DFT results

Compound & System & Functional & Remark & Zr 3d5/2 BE shift from the substrate signal [eV] \\
\hline
bare monoclinic ZrO2(-111) & surface Zr atom (bonded to 6 O, and to Cl of the adsorbate; 1.4 Å below the adsorbate-free surface's top heavy atom; one of 3 alike) beside intact adsorbed Si2Cl6, coverage 0.75 per nm² & PBEsol ΔSCF on r²SCAN+rVV10 geometries & its lab check passed, but had no case like this; at best metastable, as a reacted form is lower; less sure for a transition metal in a compound & 0.05 \\